DFT results

We ran WC on hafnium disilicide (HfSi2) (Immm) and found that its DOS within ~0.2 eV of E_F is 0.559 states/eV per atom and its mean carrier speed at the Fermi energy is 5.811 10⁵ m/s.